Cl1 Li3 N1 Ni1 (Pmm2, No. 25)
functional: DFT-r2SCAN
magnetization M: 0.00 μB per atom

Co1 In5 Th1 (P4/mmm, No. 123)
functional: DFT-r2SCAN
magnetization M: 0.00 μB per atom

N3 Na2 Sr6 (R-3m, No. 166)
functional: DFT-r2SCAN
magnetization M: 0.00 μB per atom

CaAl (Pm-3m)
functional: DFT-r2SCAN
magnetization M: 0.00 μB per atom

Al1 O1 Y3 (Pm-3m, No. 221)
functional: DFT-r2SCAN
magnetization M: 0.00 μB per atom

Br3 Cu1 I2 Mg2 (P2_1/m, No. 11)
functional: r2SCAN+rVV10
magnetization M: 0.00 μB per atom

ZrOsP (P-62m)
functional: DFT-r2SCAN
magnetization M: 0.00 μB per atom

Cl6 I1 Na1 (R-3, No. 148)
functional: r2SCAN+rVV10
magnetization M: 0.00 μB per atom

B2 Ca1 Hf1 O6 (R-3, No. 148)
functional: DFT-r2SCAN
magnetization M: 0.00 μB per atom

Ga2 Yb1 (Fd-3m, No. 227)
functional: DFT-r2SCAN
magnetization M: 0.00 μB per atom

Al5 Hf1 (Cmmm, No. 65)
functional: DFT-r2SCAN
magnetization M: 0.00 μB per atom

arsenic dioxide (Pnma, No. 62)
functional: DFT-r2SCAN
magnetization M: 0.00 μB per atom

Tl2Pb2BeO4 (C2)
functional: DFT-r2SCAN
magnetization M: 0.00 μB per atom

Ge1 Na1 O5 Ta1 (C2/c, No. 15)
functional: DFT-HSE06
magnetization M: 0.00 μB per atom

Ir1 Mg1 Sb1 (F-43m, No. 216)
functional: DFT-r2SCAN
magnetization M: 0.00 μB per atom

Pd1 S2 Se2 Zr1 (R-3m, No. 166)
functional: r2SCAN+rVV10
magnetization M: 0.00 μB per atom

BN (P-6m2)
functional: r2SCAN+D4
magnetization M: 0.00 μB per atom

lanthanum tetrahydride (I4/mmm, No. 139)
functional: r2SCAN+rVV10
magnetization M: 0.00 μB per atom

Ba1 Na1 Sb1 (P6_3/mmc, No. 194)
functional: DFT-PBE
magnetization M: 0.00 μB per atom

Ac1 Ge2 Pd1 Si1 (I4mm, No. 107)
functional: DFT-PBEsol
magnetization M: 0.00 μB per atom

Al2 Ba1 Se4 (P4/nbm, No. 125)
functional: r2SCAN+rVV10
magnetization M: 0.00 μB per atom

Li4ScF7 (F-43m)
functional: DFT-r2SCAN
magnetization M: 0.00 μB per atom

Hg1 Se3 Si1 (P2_1, No. 4)
functional: r2SCAN+rVV10
magnetization M: 0.00 μB per atom

Zr2B (R-3m)
functional: DFT-r2SCAN
magnetization M: 0.00 μB per atom

Tl3PO4 (P63)
functional: DFT-r2SCAN
magnetization M: 0.00 μB per atom

Cl2 Cs1 S1 Sb1 (Cm, No. 8)
functional: r2SCAN+rVV10
magnetization M: 0.00 μB per atom

S1 Se1 Si1 (Pna2_1, No. 33)
functional: r2SCAN+rVV10
magnetization M: 0.00 μB per atom

Al1 In1 O3 (P6_3/mmc, No. 194)
functional: DFT-r2SCAN
magnetization M: 0.00 μB per atom

Br4 Na2 Sb1 (I4/mmm, No. 139)
functional: r2SCAN+rVV10
remark: the magnetic order is undecided
magnetization M: 0.00 μB per atom

Lu2S3 (Pnma)
functional: r2SCAN+rVV10
magnetization M: 0.00 μB per atom

nitrate of potash-III
functional: DFT-r2SCAN
magnetization M: 0.00 μB per atom

K2PbH2S3 (P1)
functional: DFT-r2SCAN
magnetization M: 0.00 μB per atom